{"formula": "amorphous InGaZnO4 (cooled at 270 K/ps)", "case": "Ga atom (bonded to 4 O; 3.62 Å from the defect) at an O vacancy holding one H (charge -1; as H on metal; the missing O was bonded to 2 In and 1 Ga; nearest metals Zn at 1.7 Å, In at 2.0 Å, In at 2.5 Å, Zn at 3.0 Å and Ga at 3.5 Å)", "xc": "LAK on r²SCAN geometries", "remark": "such values missed their lab check; a learned potential made the glass; it may ionize in a larger cell; metals trap two of the electrons, and in HSE06 such forms are almost never as stable as charge +1; the sign means little, as η is near 1", "C_Q (e²qQ/h) of ⁷¹Ga [MHz]": -17.4}